Crystal, Symmetry, Case, Theory, Remark, Result, observed
half-Heusler ZrPdGe, F-43m, -, r2SCAN meta-GGA, doubtful, calculated band gap 0.7 eV, -
rhombohedral RbTlS, R3m, "neutral hydrogen interstitial (H_i), cell size N_atoms = 36", HSE06 hybrid DFT, -, calculated maximum bandgap in the neighbourhood of the Fermi energy 1.691 eV; calculated ε(lowest unoccupied) − ε(highest occupied) 0.328 eV; total spin moment per cell 1 μ_B; largest atomic spin magnetic moment 0.120 μ_B, -
trigonal Hf3NbAl2C2(11-20) slab, P3m1, 4.8 Å thick film, DFT (PBEsol), -, vacuum work function 3.7 eV, -
trigonal HfNb2Mo3N6, P312, "tantalum-on-niobium substitution (Ta_Nb) (site 2 of 2), substituted fraction x = 1/6", LAK, doubtful: it includes the strain energy of another functional's geometry, substitution energy 0.2 eV, -
Mo2GaC, -, "(10-10) film, about 8 Å thick, with In for the outermost Ga", HSE06 hybrid DFT, -, vacuum work function 4.2 eV, -
monoclinic Ba6O5F(010) slab, C2/m, 17.4 Å thick film, SevenNet-0 (machine-learned potential), -, E_surf 0.6 J/m², -
triclinic Na2B2Se7, P-1, "neutral oxygen interstitial (O_i), cell size N_atoms = 44", DD-r²SCANH, -, calculated maximum bandgap in the neighbourhood of the Fermi energy 2.865 eV; calculated ε(lowest unoccupied) − ε(highest occupied) 2.865 eV, -
orthorhombic RuCu3Al8, C222, "neutral antisite ruthenium on the copper sublattice (Ru_Cu) (site 1 of 3), 36-atom simulation cell, with respect to the elemental phases", r2SCAN meta-GGA, -, ΔEf 0.0 eV, -
orthorhombic Ti2NbB4, Immm, -, DFT-LDA, -, "near-Fermi-level density of states (DOS, window half-width ≈ 0.2 eV) 0.314 states/eV per atom", -
orthorhombic SrSbO2Cl(100) slab, Cmcm, 11.3 Å thick film, HSE06 hybrid DFT, -, ionization potential 6.6 eV, -
tetragonal La2PdO2, I4/mmm, -, r²SCAN+D3(BJ)-ATM, -, directionally averaged hole effective mass (harmonic mean) 0.199 m_0, -
MoNi4, C2/m, -, DFT (PBEsol), -, "near-Fermi-level density of states (DOS, window half-width ≈ 0.4 eV) 1.446 states/eV per atom; spin polarization around the Fermi energy -37.86 %; Hill shear modulus 73.13 GPa; Young's modulus E in the Hill approximation 198.0 GPa; largest atomic spin magnetic moment 0.568 μ_B; isotropic Poisson ratio (VRH) 0.354", "Ni0.8Mo0.2 (alloy, Fm-3m): Young's modulus 189 GPa (film, electrodeposited, 29 wt% Mo, about 6 nm grains, nanoindentation)"
trigonal CsVMo2O8, P-3, "tungsten-on-molybdenum substitution (W_Mo), substituted fraction x = 1/6", vdW-DF2, "doubtful: the cells may differ in a second way, such as a distortion that only some of them made, so their differences needn't come from the stated change", calculated maximum bandgap in the neighbourhood of the Fermi energy 1.901 eV; calculated ε(lowest unoccupied) − ε(highest occupied) 0.000 eV, -
tetragonal ScZr3Cu4(110) slab, P4/mmm, 4.5 Å thick film, r²SCAN+SOC, -, vacuum work function 3.4 eV, -
tetragonal RhAu4(101) slab, I4/m, 10.2 Å thick film, HSEsol, -, calculated band gap 0.0 eV, -
tetragonal BaSr4Zn, P4/mmm, -, HSE06 hybrid DFT, doubtful: it includes the strain energy of another functional's geometry, formation energy from the elements 0.0 eV per atom, -
Sc3GaO, Cmcm, -, DFT (PBEsol), -, "near-Fermi-level density of states (DOS, window half-width ≈ 0.2 eV) 0.728 states/eV per atom; Hill shear modulus 74.63 GPa; Young's modulus E in the Hill approximation 181.9 GPa; isotropic Poisson ratio (VRH) 0.219; longitudinal sound speed in the polycrystalline material 6.771 km s⁻¹; polycrystalline transverse sound velocity 4.062 km s⁻¹", -
tetragonal CrFe2Rh(100) slab, I4/mmm, 3.6 Å thick film, HSE06 hybrid DFT, doubtful, vacuum work function 4.4 eV, -
tetragonal Ag5Al2, I4/mmm, -, r2SCAN meta-GGA, -, unit cell dimension a 3.041 Å; lattice parameter c 25.10 Å; crystal density 8.489 g/cm^3; mean distance to the closest neighbouring atom 2.753 Å; shortest interatomic distance d_min 2.729 Å, -
tetragonal Nb5Mo, P4/mmm, -, DFT (PBEsol), -, "near-Fermi-level density of states (DOS, window half-width ≈ 0.4 eV) 1.171 states/eV per atom", -
monoclinic ScAu4, C2/m, -, vdW-DF3-opt2, "doubtful: the average over energy may be far from the value at the Fermi level itself, and can even change the other way", "near-Fermi-level density of states (DOS, window half-width ≈ 0.4 eV) 0.280 states/eV per atom", -
tetragonal NaGaSe2, I-42d, -, DFT (PBEsol), -, electron band mass 0.20 m_0, -
rhombohedral ZrSHBr, R3m, -, r²SCAN+D3(BJ), -, directionally averaged hole effective mass (harmonic mean) 1.041 m_0, -
rhombohedral K2MnGeF6, R-3, "indium-on-germanium substitution (In_Ge), substituted fraction x = 1/4", r²SCAN+rVV10, -, total spin moment per cell 19 μ_B; largest atomic spin magnetic moment 4.377 μ_B, -